Simulation summary

[HSE] A15 Mo₃Ge, Sr substituting for Mo, on 1 of 24 sublattice sites: substitution energy = 4.77 eV
[GGA-PBEsol] half-Heusler NiMnSb in F4̄3m, #216, Cu substituting for Ni, on 1 of 8 sublattice sites: lattice constant a = 5.846 Å, mean distance from the doped site to its 8 nearest neighbours = 2.573 Å, change in volume per atom = 1.329 %
[GGA-PBEsol] Sc₅CoNi₄ in P4/mmm, #123: net moment = 0.03 μB per atom
[MS-PBEl] WVS4 in P-3m1, Cr substituting for V, 1 in 6: density of states within about 0.4 eV of the Fermi level = 0.180 states/eV per atom, spin polarisation near the Fermi level = -59.47 %, net spin moment of the cell = 4.855 μB, largest spin moment on one atom = 1.976 μB
[SCAN+rVV10] TaNb₂Co₉, (0001) slab, roughly 12 angstroms thick, using the ordered phase's crystallographic axes, outermost cobalt atoms replaced by platinum: density of states within about 0.2 eV of the Fermi level = 0.346 states/eV per atom, spin polarisation near the Fermi level = -61.25 %, largest spin moment on one atom = 0.905 μB
[GGA-PBEsol] VCr2 in I4/mmm, (001) surface, 4.3 Å film (remark: doubtful): density of states within about 0.2 eV of the Fermi level = 1.354 states/eV per atom, spin polarisation near the Fermi level = 13.81 %, largest spin moment on one atom = 1.845 μB
[GGA-PBEsol] Au₃Ag₃Al₂ in P6̄2m, #189, neutral Au antisite on the Ag site, 24 atoms per supercell, pure elements as reference: defect formation energy = -0.02 eV
[LDA] AuSbS₂ in P1̄, #2: hole mass (harmonic mean over directions) = 0.466 m_e
[HSE] Y₃NbRu₄ (110) surface in P4/mmm, #123, 9.3 Å thick layer: work function = 3.70 eV
[GGA-PBEsol] In₄Ga₄As₅Sb₃ in Amm2, #38, Ge substituting for Sb (site 2 of 2), on 1 of 6 sublattice sites: substitution energy = 0.42 eV
[GGA-PBEsol] CaHfN₂ in R3̄m, #166: elastic constant C44 = 124.4 GPa, Poisson's ratio (Hill average) = 0.194, longitudinal speed of sound in a polycrystal = 6.786 km/s, transverse speed of sound in a polycrystal = 4.181 km/s, elastic Debye temperature = 588.2 K
[PET-OMat-S+D3(BJ) (machine-learned potential)] In2Ga2Se3Te in Pm, neutral Se vacancy (site 2 of 6), 32-atom cell, from the pure elements: defect formation energy = 2.21 eV
[rVV10] Mg₂VI₆ in P1̄, #2, Cl substituting for I (next to 3 Mg), on 1 of 24 sublattice sites: substitution energy = -0.85 eV
[LDA] In₂GaTe₃ in P3̄m1, #164, Si substituting for Ga, on 1 of 4 sublattice sites: density of states within about 0.4 eV of the Fermi level = 0.418 states/eV per atom
[PET-OMat-S (machine-learned potential)] Cu₄Zn₂Ge₂SeS₃Te₄ in Cm, #8: elastic Debye temperature = 250.4 K
[LDA] Ni5Cu in P4/mmm, (101) surface, 7.2 Å film: density of states within about 0.2 eV of the Fermi level = 1.634 states/eV per atom, spin polarisation near the Fermi level = -78.66 %, largest spin moment on one atom = 0.722 μB